Calculated properties

SCAN0 run on ilmenite nickel(II) titanate in R-3, No. 148, gold at the titanium position, substituted fraction x = 1/8 finished: net magnetic moment of the simulation cell (spin only) = 15 μ_B, largest on-site spin moment = 1.770 μ_B
SevenNet-l3i5 (machine-learned potential) run on Ir3Pt in P4/mmm, No. 123, iron at the platinum position, substituted fraction x = 1/8 finished: substitution energy = -0.1 eV